{"compound": "Pm-3m FeNi3(111) on P63/mmc Ti2AlN(0001)", "method": "r²SCAN+rVV10", "work of separation W_sep [J/m2]": 5.11, "minimum interfacial distance [angstrom]": 2.36, "contact potential difference [eV]": 0.12}
{"compound": "indium(101)/bixbyite-type scandium oxide (110) interface", "method": "r²SCAN+rVV10", "remark": "this method failed a lab check: a work of adhesion's change between two substrates", "work of separation W_sep [J/m2]": 0.80, "Wad (capped at 2γ_metal) [J/m2]": 0.80, "angle of contact [degrees]": 57}
{"compound": "pentatitanium trisilicide (10-11)/trigonal silicon nitride (10-10)", "method": "r²SCAN+rVV10", "remark": "this method failed a lab check: work of separation", "work of separation W_sep [J/m2]": 2.96}
{"compound": "Nb5B6(010)/vanadium nitride (100)", "method": "r²SCAN+rVV10", "work of separation W_sep [J/m2]": 3.24, "minimum interfacial distance [angstrom]": 2.13, "contact potential difference [eV]": 0.27}
{"compound": "rhenium(0001)/monoclinic tungsten trioxide-type tungsten trioxide (001) interface", "method": "r²SCAN+rVV10", "remark": "the interface didn't stay intact; this method failed a lab check: a work of adhesion's change between two substrates", "work of separation W_sep [J/m2]": 1.78, "Wad (capped at 2γ_metal) [J/m2]": 1.78, "angle of contact [degrees]": 116}
{"compound": "CaSnF6(01-12)/calcium monophosphide (10-10)", "method": "r²SCAN+rVV10", "work of separation W_sep [J/m2]": 1.37, "minimum interfacial distance [angstrom]": 2.13, "interface dipole barrier [eV]": 0.34}
{"compound": "barium antimonate (10-12)/barium oxide (100)", "method": "r²SCAN+rVV10", "work of separation W_sep [J/m2]": 1.10, "minimum interfacial distance [angstrom]": 1.98, "interface dipole barrier [eV]": 2.36}
{"compound": "Pnnm PtGe2(010) on Pnma CsPbBr3(010)", "method": "r²SCAN+rVV10", "remark": "this method failed a lab check: work of separation", "work of separation W_sep [J/m2]": 0.62}